First-principles data

Crystal; Space group; Theory; Spectral extent of optical hyperbolicity [eV]; ⟨ε2^inter⟩ (800–2500 nm)
Mg5HfPt6; Cmmm; r²SCAN; 0.00; 40
La3In7; Cmmm; r²SCAN; 0.00; 60
La4PdIn; C2/c; r²SCAN; 0.00; 50
ω-elemental iron; P6/mmm; r²SCAN; 0.00; 21
Ag3ZnGa12; P4/mmm; r²SCAN; 0.00; 55
La3Au9In2; Immm; r²SCAN; 0.00; 49
Mg3Rh2Zn; Cmmm; r²SCAN; 0.00; 35
FeNi2Cu; Pmmm; r²SCAN; 0.00; 28
La3Ni2PtZn3; P-62m; r²SCAN; 0.00; 44
MoNiRu2; P4/mmm; r²SCAN; 0.00; 79
Sc2Rh2Ga3Al; Cm; r²SCAN; 0.00; 31
Pt2InSb; P-6m2; r²SCAN; 0.00; 17
SrMg4AgIn2; R-3m; r²SCAN; 0.00; 44
La2Pt3InAl4; P-4m2; r²SCAN; 0.00; 32
ScMgPd4Ga2; P4/mmm; r²SCAN; 0.00; 12
TiNb2Zn; P4/mmm; r²SCAN; 0.00; 55
Fe3Co3Ni2; Immm; r²SCAN; 0.00; 26
La2Au3Ga4Sn; P-4m2; r²SCAN; 0.00; 30
Pd7SnSi2; I4/mmm; r²SCAN; 0.00; 30
Mg3InGa3; C2/m; r²SCAN; 0.00; 53
MgZnIn; P63/mmc; r²SCAN; 0.00; 91
Sc3Ni2Al4; P-6; r²SCAN; 0.44; 33
La2AgGa2; C2/m; r²SCAN; 0.00; 35
La2PtGa3; Pmm2; r²SCAN; 0.00; 37